Calculated properties

DFT-PBE predicts that Ta3V7Ge6 [P-62m, hexagonal] (under biaxial strain of +4.5% in the (10-10) plane) has a DOS within ~0.4 eV of EF of 0.805 states/eV per atom, an energy relative to the unstrained structure of 59.04 meV per atom and an avg. in-plane stress (+ = tension) of 12.64 GPa.
r2SCAN+D3(BJ) gives NbZr3Se8 [Pmm2] (on the lattice of NbMo3Se8) (remark: doubtful: the average over energy may be far from the value at the Fermi level itself, and can even change the other way) a DOS within ~0.4 eV of EF of 0.442 states/eV per atom.
DFT-r2SCAN gives Zr2VSnSe8 [P-3m1, trigonal] a DOS within ~0.4 eV of EF of 0.261 states/eV per atom, a spin polarization around the Fermi energy of 60.38 % and a largest atomic spin magnetic moment of 1.484 μB.
DFT-r2SCAN gives Lu5Sn3 [P63/mcm, hexagonal] (remark: doubtful: the average over energy may be far from the value at the Fermi level itself, and can even change the other way) a DOS within ~0.4 eV of EF of 0.476 states/eV per atom.
DFT-PBEsol predicts that Au2Ag3In5Sn2 [Cm, monoclinic] (under biaxial strain of +1% in the (001) plane) has a DOS within ~0.4 eV of EF of 0.366 states/eV per atom.
DFT-PBE predicts that Al12PbSn [P4/mmm, tetragonal] (external pressure of 6 GPa) (remark: doubtful) has a DOS within ~0.4 eV of EF of 0.556 states/eV per atom.
DFT-PBEsol predicts that ordered CrW0.5Mo0.5N2 [P3m1, trigonal] (+2.4% biaxial (0001) strain at constant perpendicular cell length) has a DOS within ~0.4 eV of EF of 0.647 states/eV per atom.
DFT-PBE predicts that ordered Hf0.375Ti0.625Si [Pm, monoclinic] (under biaxial strain of +0.5% in the (001) plane) (remark: doubtful: the average over energy may be far from the value at the Fermi level itself, and can even change the other way) has a DOS within ~0.4 eV of EF of 0.395 states/eV per atom.
DFT-PBEsol predicts that Ti4FeS8 [C2/m, monoclinic] (external pressure of 5 GPa) has a DOS within ~0.4 eV of EF of 0.438 states/eV per atom.
WC predicts that Fe8Co7Ni [P4/mmm, tetragonal] (under biaxial strain of +0.5% in the (001) plane) has a DOS within ~0.4 eV of EF of 0.809 states/eV per atom, a spin polarization around the Fermi energy of -59.08 % and a largest atomic spin magnetic moment of 2.844 μB.
optB86b-vdW predicts that YMn2GeC [Cmcm] (no spin) has a DOS within ~0.4 eV of EF of 0.966 states/eV per atom.
PW91 predicts that RuIr3O8 [R-3, rhombohedral] (under biaxial strain of +3% in the (11-20) plane) (remark: doubtful) has a DOS within ~0.4 eV of EF of 0.629 states/eV per atom.
DFT-PBEsol gives indium antimonide (InSb) [Pmmn, orthorhombic] a DOS within ~0.4 eV of EF of 0.422 states/eV per atom.
GFN1-xTB (tight binding) gives ordered Ta0.25Nb0.75Se2 [P3m1, trigonal] a DOS within ~0.4 eV of EF of 0.984 states/eV per atom.
PBE+D3(BJ) gives Mo3SnS4Se4 [Pmm2, orthorhombic] a DOS within ~0.4 eV of EF of 0.237 states/eV per atom.
DFT-PBE gives HfTiSbP [P3m1] (P3m1 order with 25% unlike pairs) a DOS within ~0.4 eV of EF of 0.374 states/eV per atom and an energy per atom referenced to the P63mc atomic arrangement of 3.238 meV per atom.
DFT-PBE predicts that Mn6Pt5Co [Pmmm, orthorhombic] has a DOS within ~0.4 eV of EF of 0.583 states/eV per atom, a spin polarization around the Fermi energy of 2.76 % and a largest atomic spin magnetic moment of 3.840 μB.
PBE+D3(BJ) predicts that Bi2Te [P-3m1, trigonal] (remark: doubtful) has a DOS within ~0.4 eV of EF of 0.514 states/eV per atom.
rVV10 predicts that dicopper antimonide (Cu2Sb) [P4/nmm, tetragonal] has a DOS within ~0.4 eV of EF of 0.338 states/eV per atom.
DFT-PBEsol predicts that MnCoPtPd [Pmm2, orthorhombic] ([100] axis strained uniaxially by -1%) has a DOS within ~0.4 eV of EF of 1.033 states/eV per atom and a largest atomic spin magnetic moment of 3.546 μB.
DFT (LDA) gives MgTi11Si8 [P4/m, tetragonal] (under biaxial strain of -0.8% in the (001) plane) a DOS within ~0.4 eV of EF of 0.748 states/eV per atom.
DFT-PBE predicts that lanthanum monoxide (LaO) [R3m, rhombohedral] (remark: doubtful) has a DOS within ~0.4 eV of EF of 1.304 states/eV per atom.
DFT-r2SCAN gives Co3Ir2Si10 [R-3m, rhombohedral] (-2.4% biaxial (010) strain at constant perpendicular cell length) a DOS within ~0.4 eV of EF of 0.282 states/eV per atom, an energy relative to the unstrained structure of 23.73 meV per atom and an avg. in-plane stress (+ = tension) of -12.36 GPa.
DFT-PBE gives pentaniobium trisilicide (Nb5Si3) [P63/mcm, hexagonal] a DOS within ~0.4 eV of EF of 0.686 states/eV per atom.